Simulation summary

At the HISS level, a regular Si-Si bond near the interface of SiO2 on Si(001) (0.2 Å into the amorphous SiO2 from interface 2, total charge 0, reaction: Si-Si + H2 → Si-H + H-Si) (remark: one path at one site in one model; not checked against measurements) shows an E_IS − E(site⁰) − E(H2, gas) of 0.36 eV and a final-state energy, E_FS, with the bare neutral site and H2 in the gas phase as the energy zero of 0.65 eV.

According to PBEsol on HSE06 geometries, a Co interstitial defect (Co_i) in 4H-CSi (4H polytype, charge +1, spin 1, about C3v symmetry, nucleus: Co with 6 C at 2.12 to 2.29 Å and 6 Si at 2.12 to 2.53 Å, part of the defect and with the most spin) (remark: transition-metal guests' couplings missed their lab check; the orbital term is left out, and may be large) has an isotropic hyperfine coupling constant of ⁵⁹Co of -112 MHz and a ⁵⁹Co dipolar hyperfine term A_dip (A_∥ = A_iso + 2A_dip) of -2.01 MHz.

According to ωB97X-D3(BJ), the ligand-exchange pathway from MoI4 + AlCl3 to MoClI3 + AlCl2I in the gas phase has a ΔS_rxn at 298 K and 1 bar of 26.4 J/(mol K) and a ZPE contribution to the enthalpy of reaction of -0.1 kJ mol⁻¹.

According to r2SCAN ΔSCF on r2SCAN+rVV10 geometries, a Cl atom (bonded to Si, and to Ti of the surface; one of 4 alike) of intact adsorbed SiCl4 on bare TiN(100) (coverage 0.86 per nm²) (remark: its lab check passed, but had no case like this; at best metastable, as a reacted form is lower) has a BE(Cl 2p3/2) relative to the Fermi edge with single-line experimental calibration of 199.65 eV.

According to harmonic transition-state theory on r2SCAN+rVV10//rev-vdW-DF2, the reaction CH3CH2OH* + O* → CH3CH2O* + OH* on Ru(0001) (remark: the same calculation in rev-vdW-DF2 missed its lab check on barriers) has a log10 of the forward rate coefficient in s⁻¹ per surface site at 200 °C, for unit coverages of the reactants of 8.3, a log10 of the forward rate coefficient in s⁻¹ per surface site at 300 °C, for unit coverages of the reactants of 8.9, a log10 of the forward rate coefficient in s⁻¹ per surface site at 400 °C, for unit coverages of the reactants of 9.4 and a 300 °C reverse rate constant per site at unit coverages, log10(k/s⁻¹) of 8.7.

At the r2SCAN level, cubic InP in F-43m, cubic (in uniaxial strain normal to (100), lateral lattice held) shows an elastic strain energy per atom under a tensile strain of 1.2% of 1.2 meV/atom, an elastic strain energy per atom under a tensile strain of 3% of 7.0 meV/atom, an elastic strain energy per atom under a tensile strain of 6% of 27.3 meV/atom, an elastic strain energy per atom under a tensile strain of 9% of 59.8 meV/atom, an elastic strain energy per atom under a tensile strain of 12% of 103.6 meV/atom and an elastic strain energy per atom under a tensile strain of 15% of 157.4 meV/atom.

According to r2SCAN on HSE06 geometries, Au on Si's site next to interstitial C in diamond cubic Si in Fd-3m (charge -2, spin 1/2, about Cs symmetry, nucleus: Si with 4 Si at 2.33 to 2.37 Å, 3.29 Å from the atom with the most spin, mean of 2 alike) (remark: another electronic state than HSE06's) has a N↑ − N↓ in the atom's Voronoi cell of 0.027 electrons.

According to r2SCAN+rVV10, a freestanding anatase (I41/amd) TiO2 (112) slab with 6 cation layers (with 1 HF taken up on each face per 29 Å² cell) (remark: not checked against measurements; sensitive to the arrangement of H; the k-mesh can miss a band edge) has a bulk-referenced electron affinity (average of the two surfaces) of 5.75 eV.